DFT results

According to r2SCAN with HSE06 band edges, diamond(100) with an Au2Pb overlayer (remark: this method failed its lab check) has an electron barrier of 4.33 eV and a hole barrier of 0.97 eV.

According to r2SCAN+rVV10 with HSE06 band edges, the 1L-SnS2/Nb(110) interface (remark: the sheet didn't stay whole; this method failed a lab check: a barrier's change between two contacts, against spectra) has an electron barrier of 1.225 eV and a hole barrier of 1.238 eV.

At the r2SCAN+rVV10 with HSE06 band edges level, the interface between Cu(111) and tetragonal zirconia-structured HfO2(001) shows an electron barrier of 1.75 eV.

At the r2SCAN+rVV10 with HSE06 band edges level, a Pt2Si(112)/Zn3P2(100) stack (remark: this method failed a lab check: a barrier's change between two metals on one substrate) shows an electron barrier of 0.40 eV and a hole barrier of 0.77 eV.

At the r2SCAN with HSE06 band edges level, GaAs(110) with an YIr overlayer (remark: this method failed its lab check) shows an electron barrier of 0.48 eV and a hole barrier of 0.74 eV.

At the r2SCAN with hybrid band edges level, amorphous Si0.8Ga0.2O1.38N0.35 on 4H-SiC (remark: a learned potential made the glass; this method failed a lab check: barrier for electrons) shows an electron barrier of 1.738 eV.

At the r2SCAN with HSE06 band edges level, c-BN(110) with a TiC overlayer (remark: this method failed its lab check) shows an electron barrier of 3.33 eV and a hole barrier of 2.45 eV.

According to r2SCAN+rVV10 with HSE06 band edges, a TiW(111) [bcc (111)]/MgSiAs2(100) stack (remark: this method failed a lab check: a barrier's change between two metals on one substrate) has an electron barrier of 0.58 eV and a hole barrier of 1.17 eV.

At the r2SCAN with HSE06 band edges level, β-Ga2O3(010) with a TiSi2 overlayer (remark: this method failed its lab check) shows an electron barrier of 0.24 eV and a hole barrier of 3.94 eV.

According to r2SCAN with HSE06 band edges, Gd on GaN(0001) (remark: this method failed its lab check; 4f levels left out) has an electron barrier of 1.19 eV and a hole barrier of 1.97 eV.

At the r2SCAN+rVV10 with HSE06 band edges level, P63/mmc V2AlC(10-10) on P-4m2 CdZnTe2(100) [zincblende (110)] (remark: this method failed a lab check: a barrier's change between two metals on one substrate) shows an electron barrier of 0.72 eV and a hole barrier of 0.81 eV.

According to r2SCAN+rVV10 with HSE06 band edges, P63/mmc Ti(0001) on F-43m AlP(111)A (remark: this method failed a lab check: a barrier's change between two metals on one substrate) has an electron barrier of 0.53 eV and a hole barrier of 1.74 eV.